Computed values

[DFT (r2SCAN)] ZnCdSi₂As₄ (I-4), (100) surface: surface energy = 0.77 J/m²
[r2SCAN+U] MnBa₂O₃ (C2/c), face: (0 1 0): free energy of adsorbed OH = -0.43 eV
[DFT (PBEsol)] ZnNi₁₂Cr₃ (P4/mmm): calculated band gap = 0.00 eV
[DFT (r2SCAN)] Ti₃CdN₂ (P6₃/mmc), (10-10) surface: work function = 3.71 eV
[r2SCAN+rVV10] Bi₄Pb₅ (P2₁/m), (001) surface (remark: perhaps lowered by a distortion): surface energy = 0.43 J/m²
[r2SCAN+U] GdCrTeO6 (P-31c): volume = 12.6 Å³ per atom
[DFT (r2SCAN)] Na₅K₂ (R-3m): shear modulus = 3 GPa, Young's modulus = 8 GPa
[r2SCAN+D4] Hg₂Tb (P6/mmm): formation energy = -0.53 eV per atom
[a fit to the RPA's screening (on r2SCAN's bands)] Dion–Jacobson Nb₃Sr₂RbO₁₀: inverse range of the screening = 1.36 Å⁻¹
[r2SCAN+D4] Ge₂Sb₂Se₅ (P-3m1): formation energy = -0.22 eV per atom
[DD-RSH-CAM, as a correction to r2SCAN+rVV10] MgC2S2O6F6 (R-3), (0001) surface: ionisation energy by DD-RSH-CAM = 11.75 eV, electron affinity by DD-RSH-CAM = -0.98 eV
[DFT (r2SCAN)] SmAuPb (P63/mmc), (10-11) surface (remark: perhaps lowered by a distortion): surface energy = 0.65 J/m²